Simulation summary

* TaI2(a) → TaI(a) + I(a) on Al-terminated Al3Ta(110) predosed to a coverage of 9.3 C atoms/nm², 1.4 nm² surface supercell: r2SCAN+rVV10//rev-vdW-DF2 (remark: the same calculation in rev-vdW-DF2 missed its lab check on clean surfaces' barriers; the layer has a lower arrangement that the search missed; the surface itself rearranges; counts from the reactant's rearranged layer; the top may be too high, as its layer is in a higher form than the reactant's; the search may have missed a lower arrangement of the layer; may include a further rebuilding of the surface) energy of the transition state less that on the clean surface, both relative to the gas -2.27 eV
* the reaction AlH3(N(CH3)3)* → AlH3* + N(CH3)3* on Rh(111) precovered with 9.9 F per nm², 1.01 nm² cell: optB88-vdW//rev-vdW-DF2 (remark: the same calculation in rev-vdW-DF2 missed its lab check on clean surfaces' barriers; the clean surface was searched harder than the layer) energy of the transition state less that on the clean surface, both relative to the gas 1.16 eV
* SiH2I2* ⟶ SiH2I* + I* on a 5.9 nm⁻² I-precovered, Si-terminated Mo3Si(110) surface, 1.35 nm² surface supercell: r2SCAN+rVV10//rev-vdW-DF2 (remark: the same calculation in rev-vdW-DF2 missed its lab check on clean surfaces' barriers; only an estimate, as no saddle converged; it binds differently on the clean surface) energy of the transition state less that on the clean surface, both relative to the gas 3.33 eV
* dissociation of adsorbed Si2H6 into SiH3SiH2* and H* on Si-terminated MoSi2(112) (tetragonal phase) bearing 2.4 (CH3)3CN per nm², 1.65 nm² surface supercell: r2SCAN+rVV10//rev-vdW-DF2 (remark: the same calculation in rev-vdW-DF2 missed its lab check on clean surfaces' barriers; the clean surface's cell may differ in width; it binds differently on the clean surface) energy of the transition state less that on the clean surface, both relative to the gas 0.36 eV